Simulation summary

With RPBE+D3, we obtain for Ge2SnSiO8 [P1] (remark: doubtful: it includes the strain energy of another functional's geometry) an E_f of -1.70 eV/atom.

With DFT (PBEsol), we obtain for Al2Ga2Sb3As [Fmm2, orthorhombic] an E_f of -0.16 eV/atom.